Calculated properties

Formula, System, Method, Remark, Fermi level position below the VBM in a rigid-band model of the undoped host with the same number of holes [eV], "Electronic density of states at EF from the undoped band structure, held rigid with the same number of valence band holes [per eV per cm³]"
"GaAlAs2:Si (P-4m2, 6.25% of As sites, [Si] = 1.4×10²¹ cm⁻³)", "neutral dopants arranged periodically in an ordered alloy, fixed undoped r2SCAN cell, without spin-orbit interaction", HSE06 on r²SCAN geometries, not checked against measurements, 0.292, 7.4e+21
F-43m AlSb host with germanium incorporated at 3.12% of the antimony lattice positions (5.4×10²⁰ cm⁻³), "periodic dopant array, charge state q = 0, cell fixed to the undoped r2SCAN+rVV10 lattice, no SOC", HSE06 on r²SCAN geometries, not checked against measurements, 0.177, 4.6e+21